Calculated properties

Cr6AlGe (space group Pm-3)
functional: r2SCAN
L* (CIELAB colour): 78
CIELAB a*: 1
b* value: 0.00
chroma C*: 1

YSc3C2Te2 (space group P3m1)
functional: r2SCAN
L* (CIELAB colour): 68
CIELAB a*: -1
b* value: 11
chroma C*: 11

Co5PdS8 (space group F-43m)
functional: r2SCAN
L* (CIELAB colour): 72
CIELAB a*: -1
b* value: 2
chroma C*: 3

Y2AlSn (space group P21/m)
functional: r2SCAN
L* (CIELAB colour): 71
CIELAB a*: -2
b* value: 2
chroma C*: 3

MoNiIr2 (space group I4/mmm)
functional: r2SCAN
L* (CIELAB colour): 83
CIELAB a*: 0.00
b* value: -5
chroma C*: 5

Ta3MoGa2C2 (space group P3m1)
functional: r2SCAN
L* (CIELAB colour): 73
CIELAB a*: 1
b* value: -1
chroma C*: 2

Sr2MgPtO6 (space group Fm-3m)
functional: r2SCAN
L* (CIELAB colour): 33
CIELAB a*: 20
b* value: 5
chroma C*: 21

La6Ge3TeSe2 (space group C2/m)
functional: r2SCAN+rVV10
L* (CIELAB colour): 62
CIELAB a*: 1
b* value: -5
chroma C*: 5

Zr2BiSb (space group P63/mmc)
functional: r2SCAN+rVV10
L* (CIELAB colour): 73
CIELAB a*: 2
b* value: -2
chroma C*: 3

Bi3TeS2 (space group P-3m1)
functional: r2SCAN+rVV10
L* (CIELAB colour): 76
CIELAB a*: 1
b* value: -9
chroma C*: 9

Rh2AgZn3 (space group P4/mmm)
functional: r2SCAN
L* (CIELAB colour): 80
CIELAB a*: -1
b* value: 5
chroma C*: 5

Sc11Rh4Al9 (space group Cmmm)
functional: r2SCAN
L* (CIELAB colour): 78
CIELAB a*: 1
b* value: 0.00
chroma C*: 1

LaRu4P4 (space group P4/mmm)
functional: r2SCAN
L* (CIELAB colour): 74
CIELAB a*: -3
b* value: 2
chroma C*: 4

Pd2Pt3 (space group I4/mmm)
functional: r2SCAN
L* (CIELAB colour): 90
CIELAB a*: 0.00
b* value: 4
chroma C*: 4

FeNi9Ge2 (space group P4/mmm)
functional: r2SCAN
L* (CIELAB colour): 86
CIELAB a*: 0.00
b* value: 5
chroma C*: 5

La2Ni4GeAs3 (space group P-4m2)
functional: r2SCAN
L* (CIELAB colour): 73
CIELAB a*: 0.00
b* value: 3
chroma C*: 3